Q: What does HSE06//r²SCAN+rVV10 give for m-ZrO2(-111) with 4.5 bridging OH nm⁻², after F substitution of 1.5 OH nm⁻² (1.33 nm² cell)?
A: The vacuum-level shift ΔE_vac from the unmodified surface, with the slab-interior potential as reference is 0.15 eV.

Q: What does r²SCAN + T-matrix and Boltzmann transport give for a phosphorus-on-oxygen substitution in wurtzite zinc monoxide in P63mc (neutral, 1 unpaired electron, 1e20 defects/cm³) (remark: this method missed its lab check; leaves out scattering by the defect's spin or reorientation; the change in the bonds probably reaches beyond the atoms calculated)?
A: The average phonon-defect scattering rate at 1.5 THz is 20 ns⁻¹, the average phonon-defect scattering rate at 2 THz is 75 ns⁻¹, the average phonon-defect scattering rate at 3 THz is 62 ns⁻¹ and the average phonon-defect scattering rate at 4 THz is 51 ns⁻¹.

Task: estimate the CCSD(T)//ωB97X-D3(BJ) result for the gas-phase ion-pair formation e⁻ + MgH(OEt) → Mg(OEt)⁺ + H⁻ + e⁻ (remark: not checked against measurements).
Answer: reaction threshold energy from thermochemistry at 0 K 9.54 eV

Q: What does transition-state theory on rev-vdW-DF2//r²SCAN+rVV10 give for RuO4 adsorbed on α-cristobalite SiO2(101) with 4.9 NH2 per nm² (1.63 nm² cell, gas at 10 Pa) (remark: not checked against measurements; the slab has a lower form; the surface is metastable, as it has a lower form)?
A: The common logarithm of the fraction of sites occupied by the intact molecule at equilibrium at 250 °C, disregarding reactions is -9.3.

Task: estimate the PBE0-D3(BJ)//ωB97X-D3(BJ) result for the gas-phase dissociative electron attachment e⁻ + CuCp(OH) → CuCp⁻ + OH (remark: not checked against measurements; the double hybrid and the other functionals disagree; a structure keeps a stray imaginary mode).
Answer: reaction threshold energy from thermochemistry at 0 K 2.10 eV

Q: What does optB88-vdW//rev-vdW-DF2 give for WOF4* → WF4* + O* on the Si-terminated tetragonal WSi2(112) surface (remark: the same calculation in rev-vdW-DF2 missed its lab check; a lower path, on which other bonds change too, may exist; only an estimate, as no saddle converged)?
A: The activation barrier relative to the adsorbed reactant is 1.37 eV and the E_TS relative to the gas-phase reactant is 0.68 eV.

Task: estimate the PBEsol + non-self-consistent spin-orbit coupling on rescaled r²SCAN geometries result for a free-standing 2.39 nm thick (0001) film of molybdenum monophosphide in P-6m2 (15 atomic layers, both faces Mo-terminated, 300 K, current along [11-20]) (remark: not checked against measurements).
Answer: ballistic conductance per unit width at E − E_F = -0.2 eV 19.1 G₀/nm, ballistic conductance per unit width at E − E_F = -0.1 eV 19.1 G₀/nm, ballistic conductance per unit width at E − E_F = +0.1 eV 18.0 G₀/nm and ballistic conductance per unit width at E − E_F = +0.2 eV 17.1 G₀/nm

Q: What does HSE06 give for oxygen vacancy in amorphous mixed In–Ga oxide, metal ratio In:Ga = 1:2 (180-atom sample no. 1) (remark: a learned potential made the glass; not checked against measurements; a lower path may be missing)?
A: The E_m (long-range, from the deepest site), q = +2 is 1.43 eV.

Q: What does ωB97M-V without VV10//ωB97X-D3(BJ) give for gaseous Ta(NH2)4 (name: tetraamidotantalum) (remark: not checked against measurements)?
A: The mean static electronic polarisability is 12.5 Å^3.

Q: What does RPBE ΔSCF on r²SCAN+rVV10 geometries give for an N atom (bonded to 2 C and Ti) of intact adsorbed Ti(NMe2)4 on bare Ru(0001) surface (coverage 0.99 per nm²) (remark: not checked against measurements; the hole is probably overscreened in this small cell; a charge-transfer final state, so the main line may lie higher)?
A: The N 1s core-electron binding energy shift (ΔCEBE) referenced to N attached to 2 C and one Ti in gaseous Ti(N(CH3)2)4 after addition of the work function of the surface without adsorbates is -0.15 eV.

Q: What does rev-vdW-DF2 give for the elementary step SiH2Cl* → SiH2* + Cl* at the Co/Si-terminated (110) surface of CoSi2?
A: The d_TS(Si-Cl), breaking bond is 2.66 Å, the transition-state imaginary-mode wavenumber with immobile slab atoms, sign dropped is 82 cm^-1, the Q_ads^TS (Bader, net) is -0.21 e and the zero-point energy correction to the forward activation energy is -0.02 eV.

Q: What does r²SCAN-D4//ωB97X-D3(BJ) give for the gas-phase ion-pair formation e⁻ + SiMe2Br → SiMe2⁺ + Br⁻ + e⁻ (remark: not checked against measurements)?
A: The reaction threshold energy from thermochemistry at 0 K is 7.61 eV.

Task: estimate the ωB97M(2)//PBE0-D3(BJ) result for the gas-phase reaction Al(CH3)Br2 → AlBr2 + CH3 (remark: not checked against measurements).
Answer: reaction enthalpy at 298 K 347.3 kJ mol⁻¹

Q: What does optB88-vdW//rev-vdW-DF2 give for the reaction Ni(tmeda)(C2H5)Cl* + H* → Ni(tmeda)Cl* + C2H6* on Al/Ni-terminated NiAl(110) (tmeda: tetramethylethylenediamine) (remark: this method puts whole depositions too far uphill)?
A: The surface reaction energy ΔE, each adsorbate in its own cell is -1.48 eV.

Q: What does a collision-limit estimate on ωB97M(2)//PBE0-D3(BJ) give for the gas-phase reaction BCl2(OH) → BCl(OH) + Cl (remark: not checked against measurements)?
A: The upper bound on log10(k∞/s⁻¹) at 200 °C is -38.5, the upper bound on log10(k∞/s⁻¹) at 300 °C is -28.8 and the upper bound on log10(k∞/s⁻¹) at 400 °C is -22.0.

Q: What does r²SCAN molecular dynamics give for the recoil ejection of GeH2 from the surface of H-passivated Si0.5Ge0.5(100)-2×1 (one H on every dimer atom) after an uptake of 2.4 HF/nm² (kick along the outward normal to the group GeH2 as a whole, which has 1 Ge-Si and 1 Ge-Ge bonds to the surface and whose Ge lies 2.98 Å below the highest atom, 1.22 nm² cell at 0 K, one trajectory after a recoil of 5.64 eV)?
A: The restoring force on GeH2 at 323.8 fs is 0.08 eV/Å.

Q: What does r²SCAN give for an O atom (bonded to 2 In, 1 Ga and 1 Zn; 2.79 Å from the defect) at interstitial H (charge -1; as H on metal; nearest metals In at 1.8 Å, Zn at 2.0 Å, Zn at 2.4 Å, Zn at 2.5 Å and In at 3.2 Å) in low-density a-InGaZnO4 (ρ = 5.24 g/cm³) (remark: such values missed their lab check; a learned potential made the glass; usually not the lowest form at this charge)?
A: The oxygen-17 quadrupolar coupling C_Q is 4.25 MHz and the asymmetry η_Q of the quadrupole coupling tensor is 0.39.

Q: What does PBEsol ΔSCF on r²SCAN+rVV10 geometries give for hydroxylated monoclinic HfO2(-111), with 2.3 terminal OH and 2.3 bridging OH per nm² (remark: its lab check passed, but had no case like this)?
A: The oxygen 1s ionisation energy (interior line, approx. 5 Å below the surface, relative to vacuum, calibrated against a single measured line) is 535.35 eV.

Q: What does CCSD(T)//ωB97X-D3(BJ) give for dissociative electron ionisation of an isolated RuF2Cl2 molecule into RuFCl2⁺, atomic fluorine and 2 outgoing electrons (remark: not checked against measurements; some of this molecule's thresholds have a large triples correction; a ground state's spin is unsure)?
A: The reaction threshold energy from thermochemistry at 0 K is 12.97 eV.

Q: What does r²SCAN+rVV10//rev-vdW-DF2 give for bond scission in SiClI3* yielding SiI3* + Cl* on Si-terminated TiSi(210) (axes chosen so that b < c < a) (remark: the same calculation in rev-vdW-DF2 missed its lab check; an adsorbate has partly split; an earlier saddle may be higher; it probably has a faster way to split; no saddle was found on the path)?
A: The forward barrier on the proposed reaction coordinate, measured from the adsorbed reactant is 0.19 eV.

Task: estimate the HSE06 (relaxed in HSE06) result for H_i in a-In-Zn-O (In:Zn = 5:1) (174-atom sample no. 3, Fermi level at the conduction band minimum, against ½H2) (remark: a learned potential made the glass; not checked against measurements; includes a lasting rearrangement of the glass).
Answer: energy of formation at the most favourable site as a hydroxyl group with two neighbouring trapped electrons (charge -1) -0.77 eV

Q: What does scalar-relativistic r²SCAN give for a two-atom system of uncharged Ca and Nb in free space (lowest electronic state found)?
A: The ΔE from the lowest to the next-lowest electronic configuration found at R = 0.25 Å is 0.04 eV, the ΔE from the lowest to the next-lowest electronic configuration found at R = 0.35 Å is 0.25 eV, the ΔE from the lowest to the next-lowest electronic configuration found at R = 0.45 Å is 0.56 eV, the ΔE from the lowest to the next-lowest electronic configuration found at R = 0.5 Å is 0.64 eV, the ΔE from the lowest to the next-lowest electronic configuration found at R = 0.8 Å is 0.39 eV and the ΔE from the lowest to the next-lowest electronic configuration found at R = 1 Å is 0.76 eV.

Task: estimate the rev-vdW-DF2 result for O2 dissociation (O2* → 2 O*) on Ir(111) with 1.9 preadsorbed acac ligands per nm² (1.61 nm² cell, acac: acetylacetonate) (remark: the barrier may be too high, as the path starts above the reactants' lowest state).
Answer: O–O distance at the transition state (breaking bond) 1.69 Å, transition-state imaginary-mode wavenumber with immobile slab atoms, sign dropped 379 cm^-1, Q_ads^TS (Bader, net) -0.90 e and zero-point energy correction to the forward activation energy -0.03 eV

Q: What does r²SCAN with HSE06 band edges give for Y on Ga's site in CuAu-ordered GaAlAs2 in P-4m2 (an ordered alloy, in the growth that favours it most, with chemical potentials relative to the elements of -3.64 eV for Y and -0.9 eV for Ga) (remark: not checked against measurements)?
A: The charge-state 0 formation energy (E_F at the VB maximum) is 2.13 eV and the formation energy ΔE_f with the Fermi level at the center of the bandgap is 2.13 eV.

Q: What does r²SCAN with HSE06 band edges give for a fluorine interstitial defect in alpha-quartz germanium(IV) oxide in P3121 (with the pure elements as reservoirs) (remark: a lower state may be missing; not checked against measurements)?
A: The formation energy ΔE_f with the Fermi level at the center of the bandgap is -0.13 eV and the defect charge state q (E_F at midgap) is -1 e.

Q: What does B3LYP-D4/C-PCM with no outer waters give for [Al(C2H3O2)(H2O)5]²⁺ in aqueous solution (octahedral, singlet, ligand bound by 1 carboxyl O; ligand, in any protonation state: acetate)?
A: The largest harmonic wavenumber is 3806 cm^-1.

Q: What does rev-vdW-DF2 on r²SCAN+rVV10 geometries give for one Au atom on free-standing monolayer 1T-TiS2 with one S vacancy in the upper face (remark: not checked against measurements)?
A: The ΔE‡ for downward passage through the sheet, relative to the landing site on the upper face is 2.57 eV and the out-of-plane diffusion barrier across the sheet from the bottom side, from the landing site is 0.83 eV.

Task: estimate the DD-RSH-CAM result for a barium-on-aluminum substitution in alpha-aluminum(III) oxide (remark: a lower state may be missing; a further charge may be stable; this method missed its lab check).
Answer: minimum stable charge state -1 e

Q: What does PBEsol (partly with r²SCAN force constants) + T-matrix and Boltzmann transport give for a magnesium-on-aluminum substitution in B3 aluminium antimonide (charge -1, no free-carrier scattering, 1e20 defects/cm³) (remark: the same calculation in r2SCAN missed its lab check on dopants that give free carriers; the defect's scattering is probably a little low)?
A: The average phonon-defect scattering rate at 0.5 THz is 0.048 ns⁻¹, the average phonon-defect scattering rate at 1 THz is 1.5 ns⁻¹, the average phonon-defect scattering rate at 1.5 THz is 64 ns⁻¹, the average phonon-defect scattering rate at 2 THz is 41 ns⁻¹ and the average phonon-defect scattering rate at 3 THz is 10 ns⁻¹.

Task: estimate the r²SCAN+rVV10 result for wurtzite AlN co-doped with Zn (8.33% of cation sites) and Si (8.33% of cation sites) ((0001) film at +2% biaxial strain, one quasi-random Al40Zn4Si4N48 cell).
Answer: effective coordination number of aluminum 3.9, mean Al bond length 1.902 Å, effective coordination number of zinc 4.0, mean Zn bond length 2.034 Å, effective coordination number of silicon 3.9 and mean Si bond length 1.792 Å

Task: estimate the B3LYP-D4/C-PCM result for the second intermediate in the aqueous cleavage of the Si-O bond of Si(OSiH3)3-OH (a cluster model of SiO2) by water (3 further explicit waters, in pure water, associative path; at this point: adduct).
Answer: internuclear distance of the scissile Si–O bond to the leaving group 1.694 Å

Task: estimate the r²SCAN result for amorphous gallium zinc oxide (1:1 Ga:Zn) with one O replaced by N (charge +1, as N bonded to an O, with O bonded to Ga at 1.95 Å, Zn at 1.98 Å, and N bonded to Ga at 1.90 Å, Zn at 1.92 Å, Zn at 2.01 Å) (remark: a learned potential made the glass).
Answer: bond length d(O-N) 1.515 Å, largest harmonic vibrational wavenumber with only the defect atoms free to move 800 cm^-1, Bader partial charge on that oxygen -0.89 e and Bader partial charge on that nitrogen -0.90 e